DFT results

CuNi14CoTh16N32 (I4) was studied in r2SCAN, where its formation energy equals -1.1 eV per atom.

Within r2SCAN, Ti2ZnSb3 (Fmm2) (remark: the magnetic order is undecided) is found to have a magnetic moment of 0.0 μB per atom.

alpha-LiFeO2-type lithium indium oxide was studied in r2SCAN, where its formation energy equals -1.9 eV per atom.

Within r2SCAN, the (11-3) LiLa2BiO6 surface (P2_1/c) is found to have a surface energy of 1.0 J/m².

B5C6N5 (P-6m2) was studied in r²SCAN+rVV10, where its volume equals 9 Å³ per atom.

Ge20Si3 (Pm-3n) was studied in HSE06, where its computed least direct gap equals 1.99 eV, its computed band gap with spin-orbit coupling equals 1.77 eV, its density equals 4.37 g/cm³ and its energy above competing phases equals 52 meV/atom.

OsZnSi (Fdd2) was studied in r2SCAN, where its volume equals 13 Å³ per atom.

Within r2SCAN, Au2Ti2Ta2N3 (R-3m) is found to have a largest atomic moment of 0.58 μB, a magnetisation of 0.00 T, a size of the spin polarisation at Fermi level of 0.00 % and a lead of parallel spins over the best other order of -14 meV per magnetic atom.

Within r2SCAN, CoPt2Sn3 (P63/mmc) is found to have a shear modulus of 53 GPa and a Young's modulus of 139 GPa.

The (112) surface of Ta3Be2Si (Cmcm) was studied in r2SCAN, where its work function equals 4.2 eV.

Within HSE06, Ca3Mg5F16 (P2_1/c) is found to have a computed least direct gap of 9.12 eV.

Within r2SCAN, ThU3C4 (Cmmm) is found to have a density of 12.59 g/cm³, an energy above competing phases of 28 meV/atom, a cohesive energy of 6.88 eV/atom and a states at Fermi level of 0.61 per eV per atom.